Computed values

With r2SCAN meta-GGA, we obtain for wakefieldite (YVO₄) a largest principal effective mass of holes of 6.99 m_0, an energy separation to the next band at the valence band maximum of 0.39 eV, a minimum energy separation to the next conduction band for states near the CBM of 0.62 eV, a closest approach in energy of the top valence band to the next lower band around the VBM of 0.08 eV, an abs(Ec↑ − Ec↓) of 0.00 eV and a depth of the highest opposite-spin valence state below the valence band maximum of 0.00 eV.
Calculations on HfSn₂S₆ (P3̄1m) with r2SCAN+rVV10 yield a largest principal effective mass of holes of 3.33 m_0, an energy separation to the next band at the valence band maximum of 0.35 eV, a minimum energy separation to the next conduction band for states near the CBM of 0.69 eV and a closest approach in energy of the top valence band to the next lower band around the VBM of 0.26 eV.
Calculations on LiBaP (P6₃/mmc) with r2SCAN+rVV10 yield a largest principal effective mass of holes of 0.64 m_0, an energy separation to the next band at the valence band maximum of 0.02 eV, a minimum energy separation to the next conduction band for states near the CBM of 0.26 eV, a closest approach in energy of the top valence band to the next lower band around the VBM of 0.00 eV and a p-type Nv*K* of 1.6.
With a calculation of effective masses (r2SCAN on HSE06's structure, without spin-orbit coupling), we obtain for Rb4CdSbCl3 (Pmn21) (remark: or more) a largest principal effective mass of holes of 50 m_0.
With r2SCAN meta-GGA, we obtain for CaCu₂SiSe₄ (I222) a largest principal effective mass of holes of 0.476 m_0 and an energy separation to the next band at the valence band maximum of 1.77 eV.
Calculations on Hg₃GeSeS₄ (P1) with r2SCAN meta-GGA yield a largest principal effective mass of holes of 1.74 m_0, a hole DOS mass of 1.49 m_0, an energy separation to the next band at the valence band maximum of 0.06 eV and a closest approach in energy of the top valence band to the next lower band around the VBM of 0.01 eV.
With r2SCAN+rVV10, we obtain for Ge₄As₂Te₇ (R3̄m) a largest principal effective mass of holes of 3.73 m_0, an energy separation to the next band at the valence band maximum of 0.53 eV, a minimum energy separation to the next conduction band for states near the CBM of 0.00 eV, a closest approach in energy of the top valence band to the next lower band around the VBM of 0.31 eV and an average effective mass of the heavier carrier of 0.16 m_0.
Calculations on Mg₄As₂S (Fd3̄m) with r2SCAN+rVV10 yield a largest principal effective mass of holes of 0.85 m_0, an energy separation to the next band at the valence band maximum of 0.00 eV, a minimum energy separation to the next conduction band for states near the CBM of 2.13 eV, a closest approach in energy of the top valence band to the next lower band around the VBM of 0.00 eV and an average effective mass of the heavier carrier of 0.85 m_0.
With r2SCAN meta-GGA, we obtain for NaSbO3 (R-3c) a largest principal effective mass of holes of 4.28 m_0, an energy separation to the next band at the valence band maximum of 0.00 eV, a min[E_CB2(k) − E_CB1(k)] for k near the CBM of 5.00 eV and a closest approach in energy of the top valence band to the next lower band around the VBM of 0.00 eV.
Calculations on TlMg2TaO6 (R3) with r2SCAN meta-GGA yield a largest principal effective mass of holes of 13.44 m_0, an energy separation to the next band at the valence band maximum of 0.08 eV, a minimum energy separation to the next conduction band for states near the CBM of 3.11 eV, a closest approach in energy of the top valence band to the next lower band around the VBM of 0.00 eV, an abs(Ec↑ − Ec↓) of 0.00 eV and a depth of the highest opposite-spin valence state below the valence band maximum of 0.00 eV.
Calculations on CsYTe₂ (R3̄m) with r2SCAN+rVV10 yield a largest principal effective mass of holes of 2.75 m_0, a hole DOS mass of 1.13 m_0, an energy separation to the next band at the valence band maximum of 0.00 eV and a closest approach in energy of the top valence band to the next lower band around the VBM of 0.00 eV.
With r2SCAN meta-GGA, we obtain for KCuSe (P63/mmc) a largest principal effective mass of holes of 10.32 m_0, a hole DOS mass of 1.46 m_0, an energy separation to the next band at the valence band maximum of 0.00 eV and a closest approach in energy of the top valence band to the next lower band around the VBM of 0.00 eV.
Calculations on antiferroelectric orthorhombic PbHfO₃ with r2SCAN meta-GGA yield a largest principal effective mass of holes of 1.25 m_0, an energy separation to the next band at the valence band maximum of 0.39 eV, a minimum energy separation to the next conduction band for states near the CBM of 0.94 eV, a closest approach in energy of the top valence band to the next lower band around the VBM of 0.00 eV, an abs(Ec↑ − Ec↓) of 0.00 eV and a depth of the highest opposite-spin valence state below the valence band maximum of 0.00 eV.
With r2SCAN meta-GGA, we obtain for PbLuCuS₃ (Cmcm) a largest principal effective mass of holes of 3.612 m_0 and an energy separation to the next band at the valence band maximum of 0.09 eV.
Calculations on TlBa₂BiS₄ (Cm) with r2SCAN+rVV10 yield a largest principal effective mass of holes of 0.41 m_0, an energy separation to the next band at the valence band maximum of 0.98 eV, a minimum energy separation to the next conduction band for states near the CBM of 0.48 eV, a closest approach in energy of the top valence band to the next lower band around the VBM of 0.88 eV and an average effective mass of the heavier carrier of 0.35 m_0.
With r2SCAN meta-GGA, we obtain for CuSeCN (P63mc) a largest principal effective mass of holes of 0.897 m_0 and an energy separation to the next band at the valence band maximum of 0.00 eV.
With r2SCAN+rVV10, we obtain for alpha-NaFeO2-type SrHfN₂ (R3̄m) a largest principal effective mass of holes of 1.09 m_0, an energy separation to the next band at the valence band maximum of 0.00 eV, a minimum energy separation to the next conduction band for states near the CBM of 4.64 eV, a closest approach in energy of the top valence band to the next lower band around the VBM of 0.00 eV and a limited electron density-of-states effective mass of 0.76 m_0.
Calculations on CsAu₂Bi (P4/nmm) with r2SCAN+rVV10 yield a largest principal effective mass of holes of 2.38 m_0, an energy separation to the next band at the valence band maximum of 0.64 eV, a minimum energy separation to the next conduction band for states near the CBM of 0.30 eV, a closest approach in energy of the top valence band to the next lower band around the VBM of 0.32 eV, an average effective mass of the heavier carrier of 0.56 m_0 and an e–h directional contrast of 1.6.
With r2SCAN meta-GGA, we obtain for GeIBr (Pmmn) a largest principal effective mass of holes of 1.14 m_0, an energy separation to the next band at the valence band maximum of 0.15 eV, a minimum energy separation to the next conduction band for states near the CBM of 0.00 eV, a closest approach in energy of the top valence band to the next lower band around the VBM of 0.00 eV and a r²SCAN mean in-plane hole mass of 0.31 m_0.
With r2SCAN meta-GGA, we obtain for B3AsP2 (R3m) a largest principal effective mass of holes of 0.627 m_0, an energy separation to the next band at the valence band maximum of 0.00 eV and a Nv*K* (electrons) of 20.1.
Calculations on LiCa₃Cu₂As₃ (Amm2) with r2SCAN meta-GGA yield a largest principal effective mass of holes of 0.69 m_0, an energy separation to the next band at the valence band maximum of 0.25 eV, a minimum energy separation to the next conduction band for states near the CBM of 0.72 eV, a closest approach in energy of the top valence band to the next lower band around the VBM of 0.18 eV and an average effective mass of the heavier carrier of 0.25 m_0.
With r2SCAN meta-GGA, we obtain for Li₂HfN₂ (P3̄m1) a largest principal effective mass of holes of 3.217 m_0 and an energy separation to the next band at the valence band maximum of 0.00 eV.
Calculations on ZnSnTa₂O₈ (P2) with r2SCAN meta-GGA yield a largest principal effective mass of holes of 5.27 m_0, an energy separation to the next band at the valence band maximum of 0.25 eV, a minimum energy separation to the next conduction band for states near the CBM of 0.84 eV and a closest approach in energy of the top valence band to the next lower band around the VBM of 0.09 eV.
With r2SCAN meta-GGA, we obtain for LiSi₂N₃ (Cmc2₁) a largest principal effective mass of holes of 5.40 m_0, an energy separation to the next band at the valence band maximum of 0.11 eV, a minimum energy separation to the next conduction band for states near the CBM of 0.09 eV, a closest approach in energy of the top valence band to the next lower band around the VBM of 0.00 eV, an abs(Ec↑ − Ec↓) of 0.00 eV and a depth of the highest opposite-spin valence state below the valence band maximum of 0.00 eV.
Calculations on zircon-type BiVO₄ with r2SCAN meta-GGA yield a largest principal effective mass of holes of 1.90 m_0, an energy separation to the next band at the valence band maximum of 0.89 eV, a minimum energy separation to the next conduction band for states near the CBM of 0.34 eV, a closest approach in energy of the top valence band to the next lower band around the VBM of 0.68 eV, an abs(Ec↑ − Ec↓) of 0.00 eV and a depth of the highest opposite-spin valence state below the valence band maximum of 0.00 eV.
Calculations on Ba2AsI (R-3m) with r2SCAN+rVV10 yield a largest principal effective mass of holes of 8.141 m_0, an energy separation to the next band at the valence band maximum of 0.08 eV and a limited electron density-of-states effective mass of 1.08 m_0.
With r2SCAN meta-GGA, we obtain for Mg₂ZnTeO₆ (P1̄) a largest principal effective mass of holes of 9.33 m_0, an energy separation to the next band at the valence band maximum of 0.44 eV, a minimum energy separation to the next conduction band for states near the CBM of 1.88 eV, a closest approach in energy of the top valence band to the next lower band around the VBM of 0.08 eV, an abs(Ec↑ − Ec↓) of 0.00 eV and a depth of the highest opposite-spin valence state below the valence band maximum of 0.00 eV.
Calculations on rhombohedral double perovskite Ba₂BiSbO₆ with r2SCAN meta-GGA yield a largest principal effective mass of holes of 0.82 m_0, an energy separation to the next band at the valence band maximum of 1.17 eV, a minimum energy separation to the next conduction band for states near the CBM of 2.29 eV, a closest approach in energy of the top valence band to the next lower band around the VBM of 1.07 eV, an abs(Ec↑ − Ec↓) of 0.00 eV and a depth of the highest opposite-spin valence state below the valence band maximum of 0.00 eV.
With r2SCAN meta-GGA, we obtain for InPS₄ (I4̄) a largest principal effective mass of holes of 1.22 m_0, an energy separation to the next band at the valence band maximum of 0.52 eV, a minimum energy separation to the next conduction band for states near the CBM of 0.40 eV, a closest approach in energy of the top valence band to the next lower band around the VBM of 0.38 eV and a limited DOS mass of electrons calculated with r2SCAN of 0.48 m_0.
With r2SCAN+rVV10, we obtain for Cs₂Sn₂O₃ (P2₁) a largest principal effective mass of holes of 3.82 m_0, an energy separation to the next band at the valence band maximum of 0.31 eV, a minimum energy separation to the next conduction band for states near the CBM of 0.00 eV and a closest approach in energy of the top valence band to the next lower band around the VBM of 0.27 eV.
Calculations on Rb₂SeCl₄ (P4/mmm) with r2SCAN+rVV10 yield a largest principal effective mass of holes of 44.41 m_0, an energy separation to the next band at the valence band maximum of 1.47 eV, a minimum energy separation to the next conduction band for states near the CBM of 0.71 eV, a closest approach in energy of the top valence band to the next lower band around the VBM of 1.37 eV, an abs(Ec↑ − Ec↓) of 0.00 eV and a depth of the highest opposite-spin valence state below the valence band maximum of 0.00 eV.
Calculations on InSiTe₃ (R3̄) with r2SCAN+rVV10 yield a largest principal effective mass of holes of 2.20 m_0, an energy separation to the next band at the valence band maximum of 0.39 eV, a minimum energy separation to the next conduction band for states near the CBM of 0.29 eV, a closest approach in energy of the top valence band to the next lower band around the VBM of 0.00 eV and a Nv*K* (electrons) of 6.3.